At the DFT (PBEsol) level, MgAlGaO4 [Cmc21] shows a highest zone-centre vibration of the computed cell of 753.3 cm⁻¹ and an energy of mixing from MgAl2O4 and MgGa2O4 in the Cmcm structure of 5.887 meV/atom.

At the DD-RSH-CAM level, SrO2 [C2/c] ((001) plane strained biaxially by -2.25%, remaining dimensions unchanged) shows a calculated band gap of 7.40 eV.

According to r²SCAN+SOC, Rh3Ag2Sb [P-3m1] ((0001) plane strained biaxially by +2.4%, remaining dimensions unchanged) has a density of states within about 0.2 eV of the Fermi level of 0.871 states/eV per atom, an energy relative to the unstrained cell of 21.20 meV/atom and a mean in-plane stress, positive in tension of 8.356 GPa.

According to DFT (r2SCAN), Sc4Mo4Sn3Ge [I4mm] has a formation energy of -0.34 eV/atom.

According to hybrid DFT (HSE06), Ba2Y2Ag2S4TeSe [Amm2] (remark: doubtful: it includes the strain energy of another functional's geometry) has an energy of mixing from BaYAgS2Se and BaYAgS2Te in the Cmcm structure of 6.777 meV/atom.

According to B3LYP, CuC2N3 [Cmcm] (under biaxial strain of -1% in the (001) plane) has a calculated band gap of 4.15 eV.

According to PET-OMAD-S (machine-learned potential), TiNb2WN4 [Pmm2] has a volume of 10.0 Å³/atom.

According to hybrid DFT (HSE06), ScSnTe [P4/nmm] has a volume of 25.1 Å³/atom.

At the PET-MAD-S 1.6 (machine-learned potential) level, La4GeP [P4/mmm] shows a formation energy of -0.83 eV/atom.

At the hybrid DFT (HSE06) level, Rb2AsOF5 [I4mm] shows a calculated smallest direct gap of 5.476 eV.

According to DFT (r2SCAN), Na2InGaTe4 [I-4] has a formation energy of -0.73 eV/atom.

According to r²SCAN+D3(BJ), Sr2TeBr2 [R-3m] (+2.25% uniaxial strain along [0001], other dimensions held) has a lowest optical phonon at the zone centre (negative if imaginary) of 52.91 cm⁻¹.

At the DFT (LDA) level, MgScNi [Cmcm] shows a density of states within about 0.2 eV of the Fermi level of 0.740 states/eV per atom.

At the DFT (PBEsol) level, NbVCo2Sb2 [P-4m2] shows a density of states within about 0.2 eV of the Fermi level of 0.932 states/eV per atom, a spin polarisation near the Fermi level of 87.80 % and a largest spin moment on one atom of 1.683 μB.

At the DFT (r2SCAN) level, KFeF6 [R-3m] (remark: doubtful) shows a mean electron effective mass of 5.90 m_e.

At the PET-OMat-S (machine-learned potential) level, Ga3SeP2 [Immm] shows a volume of 18.2 Å³/atom.

According to WC, AlGa3S6 [P1] has a mean electron effective mass of 0.25 m_e.

At the PET-MAD-S 1.6 (machine-learned potential) level, Ca2Ag8ZnHg [P-6m2] (on the lattice of Sr2Ag8ZnHg) (remark: without LO-TO splitting) shows a highest zone-center phonon frequency of 205 cm-1.

At the r²SCAN+D3(BJ)-ATM level, BaZnBO3F [P-6] shows a formation energy of -2.83 eV/atom.

According to r²SCAN-L, Ru5Ni [P-6m2] (at 10 gigapascals) has a volume of 12.9 Å³/atom.

According to rVV10, SeTe2 [P1] (remark: without LO-TO splitting) has a highest zone-center phonon frequency of 156 cm-1.

At the hybrid DFT (HSE06) level, Rh2O3(II)-type Ga2O3 shows a lattice constant a of 7.349 Å, a lattice constant b of 4.991 Å, a lattice constant c of 5.105 Å, a density of 6.649 g/cm³, a mean distance to the nearest neighbour of 1.934 Å and a shortest distance from Ga to its first shell of neighbours of 1.929 Å. Experiment gives Ga2O3 (α, R-3c) a density of 6.44 g/cm³ (X-ray density).

According to r²SCANh, calcium titanate-type MgAl2O4 (uniaxially strained by +1% along [001]) has a calculated band gap of 7.00 eV.

According to optB88-vdW, YScAg4 [Cmmm] has a density of states within about 0.2 eV of the Fermi level of 0.439 states/eV per atom.